First-principles data

clean Ru(0001) surface versus an a-SiO2 surface with 4.1 OH groups per nm², initial uptake of pentakis(dimethylamido)tantalum after the inhibitor bis(dimethylamino)dimethylsilane (100 Pa; a layer with a one-molecule gap in each cell wherever it stays), p_precursor = 10 Pa; transition-state theory on rev-vdW-DF2//r²SCAN+rVV10 (no better than guessing on published processes) (remark: this method missed its lab check on sticking probabilities; first steps on ideal surfaces, not a film's selectivity; one patch of a glass that a learned potential made; the slab has a lower form; this approach missed its lab check on selectivity; uptake on Ru(0001) may be too high; uptake on SiO2 may be too high); log10 of the uptake rate on Ru(0001) over that on SiO2 (150 °C): 0.4; log10 of the uptake rate on Ru(0001) over that on SiO2 (250 °C): -0.6